First-principles data

Crystal, Space group, Case, Theory, Remark, Result
tetragonal perovskite strontium hafnate, -, "Mo on the Sr site (Mo_Sr), 1 in 8", r2SCAN+D3(BJ), -, net spin moment of the cell 4 μB; largest spin moment on one atom 2.777 μB
NbV2W3Mo6, Cmmm, "(010) surface, 9.4 Å film", DFT (PBEsol), -, work function 4.24 eV
Ca3GaN, Pm-3m, "neutral Ga vacancy, 35-atom cell, from the pure elements", DFT-LDA, -, defect formation energy 0.87 eV
triclinic SrCaAg, #2, -, OFR2, -, density of states within about 0.4 eV of the Fermi level 0.816 states/eV per atom
Hf3ZnGa3, C2/m, "Ge substituting for Ga (next to 1 Ga, 5 Hf and 3 Zn), 1 in 18", r2SCAN meta-GGA, -, density of states within about 0.4 eV of the Fermi level 0.444 states/eV per atom
tetragonal BeCdGe2As4, #82, "neutral Ge-on-As antisite defect (Ge_As), 32-atom cell", HSE06 hybrid DFT, -, theoretical widest gap near the Fermi level 0.610 eV; theoretical gap between filled and empty levels 0.000 eV
MnPt2Cu6, C2/m, "(100) surface, 10.5 Å film", r2SCAN meta-GGA, not the ground state, net moment 0.49 μB per atom
triclinic Ga2Al2S2Te3Se, #1, -, r2SCAN meta-GGA, -, transverse speed of sound in a polycrystal 2.133 km/s; elastic Debye temperature 231.1 K
HfTi3Au4, Fmm2, -, HSE06 hybrid DFT, -, net moment 0.55 μB per atom
monoclinic FrRbK2Br2Cl2, #10, -, DFT (PBEsol), -, volume 37.4 Å³ per atom
triclinic CaGa4, #2, "neutral Ga monovacancy (V_Ga) (site 1 of 2), 25-atom cell", r2SCAN meta-GGA, -, density of states within about 0.4 eV of the Fermi level 0.250 states/eV per atom
rhombohedral Ba3Au4, #148, "neutral Au monovacancy (V_Au) (site 2 of 3), 28-atom cell, Au-rich", r2SCAN meta-GGA, -, defect formation energy 0.92 eV
pyrite-type PbO2, Pa-3, "(001) surface, 8.1 Å film", r2SCAN meta-GGA, -, ionization potential 7.70 eV
tetragonal ScHf2Al9, #123, -, r2SCAN meta-GGA, -, lattice constant a 4.070 Å; lattice constant c 12.21 Å
trigonal HfPt2S3Se3, #156, "Bi on the Se site (Bi_Se) (site 2 of 3), 1 in 12", HSEsol, doubtful, net spin moment of the cell 0.002 μB; largest spin moment on one atom 0.002 μB
BaMgPF, P4/nmm, -, r2SCAN meta-GGA, -, volume 22.2 Å³ per atom
orthorhombic BaNiGa2, #63, "Fe on the Ni site (Fe_Ni), 1 in 8", HSE06 hybrid DFT, doubtful, net spin moment of the cell 2.487 μB
triclinic La6BiSb3Te2, #2, "K on the La site (K_La) (next to 1 Bi, 3 Sb and 2 Te), 1 in 18", DFT (PBEsol), -, substitution energy 1.77 eV
tetragonal NbFePd14, #123, "neutral Fe-on-Pd antisite defect (Fe_Pd) (site 4 of 5), 32-atom cell, from the pure elements", optB86b-vdW, doubtful: it includes the strain energy of another functional's geometry, defect formation energy 0.16 eV
orthorhombic NiPS, #29, "(110) face, 7.7 Å film", DFT (PBEsol), -, density of states within about 0.2 eV of the Fermi level 0.439 states/eV per atom
tetragonal Rh4Pt, #87, "(110) face, 8.5 Å film", DFT-LDA, doubtful: it includes the strain energy of another functional's geometry, surface energy 3.14 J/m²
SrCaRu4Ga10, C2/m, -, r2SCAN meta-GGA, -, density of states within about 0.4 eV of the Fermi level 0.470 states/eV per atom
SrMgAl4, P6/mmm, -, DFT (PBEsol), -, density of states within about 0.4 eV of the Fermi level 0.486 states/eV per atom
orthorhombic Cs2PdAuO4, #38, "(010) face, 10.4 Å film", r2SCAN meta-GGA, -, surface energy 0.18 J/m²